Simulation summary

At the G0W0 with the Bethe-Salpeter equation (from r2SCAN) level, KAl$_{9}$O$_{14}$ (space group P2$_{1}$/c) shows a calculated optical bandgap at the G0W0/BSE level of 6.81 eV, a lowest direct excitonic transition energy from G₀W₀ and the Bethe–Salpeter equation of 6.83 eV and a calculated excitonic binding energy entering the optical bandgap of 0.72 eV. According to G0W0 with the Bethe-Salpeter equation (from r2SCAN), Ra$_{2}$LuNbO$_{6}$ (space group Fm$\bar{3}$m) has a calculated optical bandgap at the G0W0/BSE level of 4.07 eV, a lowest direct excitonic transition energy from G₀W₀ and the Bethe–Salpeter equation of 4.09 eV and a calculated excitonic binding energy entering the optical bandgap of 0.76 eV.